Calculated properties

| Crystal | Case | Theory | Remark | 2D stress along the metal-oxygen chain axis, positive if tensile [N/m] | 2D stress along the halogen-bridged axis, positive if tensile [N/m] |
|---|---|---|---|---|---|
| an NbOI2-type monolayer of NbOI2 | at -1% biaxial strain, relaxed from a polar start | r²SCAN | not checked against measurements | -1.03 | -0.78 |